Si-I, N on a lattice site (NSi), charge state -1, N relaxed off-center by DFT (PBEsol) (remark: from a small supercell, whose images affect the defect strongly; sensitive to a small gap between the defect's levels) → stretching force constant between N and Si (the 3 nearest Si among the neighbors of N and of its starting site) 8.7 eV/Å², stretching force constant between N and Si (the 4th nearest Si among the neighbors of N and of its starting site) 2.0 eV/Å²